Computed values

gallium(III) arsenide (GaAs), Li_i defect, charge +1, atom: As with 4 Ga at 2.48 to 2.50 Å and 1 Li at 2.50 Å, 2.5 Å from the defect by HSE06 ΔSCF on r2SCAN geometries (remark: such values missed their lab check; one k-point can split like atoms by about 0.3 eV) → binding-energy shift of the As 3d photoemission peak from its position in the defect-free material 0.35 eV